{"formula": "Pt14AgSb", "sg": "Cmmm", "xc": "r2SCAN meta-GGA", "permittivity at 633 nm (ε1)": -19, "permittivity at 633 nm (ε2)": 19}
{"formula": "Tl3CrSb2Se6", "sg": "C2/m, no. 12", "xc": "r²SCAN+rVV10", "energy above hull [meV/atom]": 20, "cohesive energy [eV/atom]": 3.20, "density [g/cm³]": 7.23, "formation energy with spin-orbit coupling [eV/atom]": -0.443}
{"formula": "beta-lithium orthoarsenate", "xc": "r2SCAN meta-GGA", "mean Bader charge (Li) [e]": 0.90, "mean Bader charge (As) [e]": 2.81, "mean Bader charge (O) [e]": -1.38}
{"formula": "CaPtZn2", "sg": "Pnma, no. 62", "xc": "r2SCAN meta-GGA", "width of hyperbolic range [eV]": 0.00, "mean interband ε2 from 800 to 2500 nm": 36}
{"formula": "La5Sc", "sg": "Cmmm, no. 65", "xc": "r2SCAN meta-GGA", "electrons per atom (filled shells, La 5d)": 2.4, "band centre from the Fermi level (filled shells, La 5d) [eV]": -0.97, "electrons per atom (filled shells, La 4f)": 0.1, "band centre from the Fermi level (filled shells, La 4f) [eV]": -0.61, "electrons per atom (filled shells, Sc 3d)": 1.5, "band centre from the Fermi level (filled shells, Sc 3d) [eV]": -0.74}
{"formula": "diuranium trinitride", "sg": "P-3m1, no. 164", "expt.": "density = 12.24 g/cm³ (β, hexagonal, theoretical density)", "xc": "r2SCAN meta-GGA", "shear modulus [GPa]": 98.0, "Young's modulus [GPa]": 253, "Poisson ratio": 0.29, "density [g/cm³]": 12.5, "hydrostatic bulk modulus [GPa]": 195, "universal anisotropy index": 0.87}
{"formula": "La2Pd3AuAl4", "sg": "P-4m2, no. 115", "xc": "r2SCAN meta-GGA", "energy of formation [eV/atom]": -0.86}
{"formula": "ordered K3AuI0.5Cl1.5", "sg": "C2/m, no. 12", "xc": "r²SCAN+rVV10", "energy above hull [meV/atom]": 59, "cohesive energy [eV/atom]": 3.00, "density [g/cm³]": 3.51, "formation energy with spin-orbit coupling [eV/atom]": -1.432}
{"formula": "Y2AlSi", "sg": "P2_1/m, no. 11", "xc": "r2SCAN meta-GGA", "volume [Å³/atom]": 23.5}
{"formula": "Ce6CO5", "sg": "C2/m, no. 12", "xc": "r2SCAN meta-GGA", "electrons per atom (filled shells, Ce 5d)": 1.7, "band centre from the Fermi level (filled shells, Ce 5d) [eV]": -3.25, "electrons per atom (filled shells, Ce 4f)": 1.1, "band centre from the Fermi level (filled shells, Ce 4f) [eV]": -0.73, "electrons per atom (filled shells, C 2p)": 3.0, "band centre from the Fermi level (filled shells, C 2p) [eV]": -2.14}
{"formula": "Y6Se2S3", "sg": "R-3m, no. 166", "xc": "r2SCAN meta-GGA", "energy of formation [eV/atom]": -1.97}
{"formula": "Zr8Ni21", "sg": "P-1", "xc": "r2SCAN meta-GGA", "nearest neighbours (Ni–Ni) [Å]": 2.36, "nearest neighbours (Zr–Ni) [Å]": 2.57}
{"formula": "Li4SrBr6", "sg": "Cmcm, no. 63", "xc": "r2SCAN meta-GGA", "mean Bader basin volume (Li) [Å³]": 4.0, "mean Bader basin volume (Sr) [Å³]": 19.1, "mean Bader basin volume (Br) [Å³]": 37.8}
{"formula": "Li2Sr3Tl", "sg": "P-3m1", "xc": "r2SCAN meta-GGA", "plasma frequency [eV]": 2.08, "rms Fermi velocity [×10⁵ m/s]": 2.90, "resistivity times mean free path [×10⁻¹⁶ Ω m²]": 35.8, "lowest plasma frequency [eV]": 2.05, "highest plasma frequency [eV]": 2.09, "resistivity times mean free path along best axis [×10⁻¹⁶ Ω m²]": 34.7}
{"formula": "YSbSe3", "sg": "P21/m", "xc": "r²SCAN + spin-orbit coupling", "valence spin splitting [meV]": 0.00, "valence spin splitting coefficient α [eV Å]": 0.00, "conduction spin splitting [meV]": 0.00, "conduction spin splitting coefficient α [eV Å]": 0.00}
{"formula": "Mg5Ni3", "sg": "C2/c, no. 15", "xc": "r2SCAN meta-GGA", "permittivity at 633 nm (ε1)": -6.9, "permittivity at 633 nm (ε2)": 16}
{"formula": "caesium tellurate", "sg": "Pnma, no. 62", "xc": "r2SCAN meta-GGA", "gap slope with pressure [meV/GPa]": 75.7, "calculated gap slope with log volume [eV]": -1.56, "calculated least direct gap slope with log volume [eV]": -1.56, "hydrostatic bulk modulus [GPa]": 20.6}
{"formula": "GdMnCl6", "sg": "C2, no. 5", "xc": "r²SCAN+U+rVV10", "hole mass (at 10° from [101]) [m_e]": 0.99, "hole mass (along b) [m_e]": 2.3, "hole mass (at 7° from [10−1]) [m_e]": 23}
{"formula": "LaCoNi2Ga4", "sg": "R-3m, no. 166", "xc": "r2SCAN meta-GGA", "shear modulus [GPa]": 53.9, "Young's modulus [GPa]": 139, "Poisson ratio": 0.29, "density [g/cm³]": 7.69, "hydrostatic bulk modulus [GPa]": 107, "universal anisotropy index": 1.7}
{"formula": "Ba2Sn3Bi4", "sg": "P-1, no. 2", "xc": "r²SCAN+rVV10", "states at Fermi level with spin-orbit coupling [per eV per atom]": 0.42}
{"formula": "CuGaAl2", "sg": "Cmcm", "xc": "r2SCAN meta-GGA", "volume [Å³/atom]": 15.6}
{"formula": "RuPd3As2", "sg": "Ibam", "xc": "r2SCAN meta-GGA", "unscreened plasma energy of free electrons [eV]": 2.35, "least unscreened plasma energy over polarisations [eV]": 2.16, "lowest plasmon [eV]": 17.08, "sunlight absorbed by an opaque piece [%]": 46, "daylight through a 10 nm film [%]": 23, "width of hyperbolic range [eV]": 0.00}
{"formula": "ZrNi6Sn", "sg": "P4/mmm", "xc": "r2SCAN meta-GGA", "unscreened plasma energy of free electrons [eV]": 2.68, "least unscreened plasma energy over polarisations [eV]": 2.60, "lowest plasmon [eV]": 15.39, "plasmonic quality −ε1/ε2 at 633 nm": 0.52, "sunlight absorbed by an opaque piece [%]": 38, "daylight through a 10 nm film [%]": 22}
{"formula": "KAuBr4", "sg": "P2_1/c, no. 14", "xc": "HSE06 hybrid DFT", "calculated least direct gap [eV]": 1.70, "calculated band gap with spin-orbit coupling [eV]": 1.68, "calculated least direct gap with spin-orbit coupling [eV]": 1.68}
{"formula": "MgAu7Al2", "sg": "I4/mmm, no. 139", "xc": "r2SCAN meta-GGA", "interband ε2 (0.5 eV)": 47, "interband ε2 (0.75 eV)": 50, "interband ε2 (1 eV)": 67, "interband ε2 (1.25 eV)": 40, "interband ε2 (1.5 eV)": 23, "interband ε2 (2 eV)": 11}
{"formula": "Ta3PdAl2C", "sg": "Fd-3m, no. 227", "xc": "r2SCAN meta-GGA", "nearest neighbours (Ta–C) [Å]": 2.18, "nearest neighbours (Pd–Al) [Å]": 2.55}
{"formula": "TiSb2", "sg": "Pnma", "xc": "r2SCAN meta-GGA", "mean Bader charge (Ti) [e]": 1.26, "mean Bader charge (Sb) [e]": -0.63}
{"formula": "YSbO4", "sg": "P21/c", "xc": "HSE06 hybrid DFT", "calculated band gap [eV]": 4.35}
{"formula": "CoMnFe(PO4)3", "sg": "Pm", "xc": "r²SCAN+U", "energy above hull [meV/atom]": 30, "density [g/cm³]": 3.69}
{"formula": "C16H16NO2Ru", "sg": "P-1", "xc": "HSE06 hybrid DFT", "calculated least direct gap [eV]": 3.43, "calculated band gap with spin-orbit coupling [eV]": 3.42}
{"formula": "Ba5Sn2As6", "sg": "Pbam, no. 55", "xc": "r²SCAN+rVV10", "electron density of states mass [m_e]": 0.19, "effective density of conduction states at 300 K [per cm³]": 2.1e+18, "distance to the next conduction band [eV]": 0.25, "hole mass [m_e]": 0.57, "hole density of states mass [m_e]": 1.6, "effective density of valence states at 300 K [per cm³]": 5.3e+19}
{"formula": "Zr2Rh5Pt", "sg": "Pbam", "xc": "r2SCAN meta-GGA", "mean Bader charge (Zr) [e]": 1.78, "mean Bader charge (Rh) [e]": -0.53, "mean Bader charge (Pt) [e]": -0.90}